First-principles data

When Cu2AlIn5P4S4 (I-42m) is calculated with DFT (PBEsol) (remark: doubtful: the gap is so narrow that the bands may be inverted), the electron effective mass m* is 0.06 mₑ. When RbNiO6I (P312) is calculated with TASK (remark: doubtful), the electron effective mass m* is 3.31 mₑ.